formula, space group, system, lab value, method, remark, total magnetic moment per atom [Bohr magnetons per atom]
FeMnTe2, #164, -, -, DFT-PBE, -, 1.17
austenite (iron), -, -, "Fe (fcc, Fm-3m): saturation moment per atom = 2.5 μB (film, metastable fcc, epitaxial, high-spin, lattice constant 3.65 A)", DFT-PBE, not the ground state, 1.06
HfN4VZr2, #99, biaxially strained by -1% in the (001) plane, -, DFT-PBE, -, 0.19
CrN2Nb, #166, -, -, DFT-r2SCAN, -, 0.47